First-principles data

Q: What does AM05 give for Co2 P2 Y1 (space group #139) (-1.6% biaxial strain parallel to (100))?
A: The calculated band gap is 0.0 eV.

Q: What does OFR2 give for Al8 Ge1 (space group #139)?
A: The calculated band gap is 0.0 eV.

Task: estimate the WC result for Cu1 Li5 (space group #123) (fixed Ag5Cu cell).
Answer: calculated band gap 0.0 eV

In the lab, HfO2 (phase not stated) shows a band gap of 6.0 eV (gate dielectric).
Task: estimate the evGW0@r2SCAN result for cotunnite hafnium oxide (space group #62) (-1.2% biaxial strain parallel to (001)).
Answer: calculated band gap 4.9 eV